amorphous InGaZnO4 of low density (4.75 g/cm³), Zn atom (bonded to 4 O; 2.41 Å from the defect) at interstitial H (charge -1; as a hydroxyl; nearest metals Ga at 2.3 Å, Zn at 2.4 Å, In at 2.6 Å, Zn at 2.9 Å and In at 3.0 Å) by DFT-r2SCAN (remark: such values missed their lab check; a learned potential made the glass; metals trap two of the electrons, and in HSE06 such forms are almost never as stable as charge +1) => ⁶⁷Zn C_Q -23.4 MHz, EFG asymmetry parameter η 0.18